Computed values

When Hf-site vanadium in monoclinic hafnium oxide (charge +2, spin 1/2, about C1 symmetry, nucleus: O with 3 Hf at 2.14 to 2.20 Å and 1 O at 2.44 Å, with the most spin) is calculated with r²SCAN on HSE06 geometries (remark: a lower, rearranged state exists), the ¹⁷O quadrupole coupling constant is -10.5 MHz and the net unpaired spin inside the atomic Voronoi polyhedron is 0.667 electrons. When Al-site Os in alpha-alumina (charge +3, spin 1, about C1 symmetry, nucleus: O with 1 Os at 1.83 Å and 3 Al at 1.93 to 2.17 Å, 1.83 Å from the atom with the most spin) is calculated with PBEsol on HSE06 geometries (remark: the sign means little, as η is near 1), the ¹⁷O quadrupole coupling constant is -2.39 MHz.